Calculated properties

With r2SCAN+rVV10, we obtain for a free-standing (001) slab of monoclinic (P21/c) Hf0.5Zr0.5O2 with 6 cation layers (Hf and Zr in alternate planes, 2×1 cell, bare, doped with 1 Ge for Hf per 53 Å² cell, dopants in the outermost cation layer at the face with the lower vacuum level before doping) (remark: not checked against measurements; includes a lasting rearrangement of the host) a solution energy (taking up rutile GeO2 and giving off monoclinic HfO2) of -0.385 eV per Ge and a change on doping in the vacuum-level step (face with the higher vacuum level before doping minus face with the lower vacuum level before doping) of -0.68 eV.